Calculated properties

| compound | symmetry | theory | formation enthalpy [eV/atom] |
|---|---|---|---|
| Ir2Ba | Fd-3m | DFT (r2SCAN) | -0.12 |
| PbSnGe2Te4 | R3m | hybrid DFT (HSE06) | -0.19 |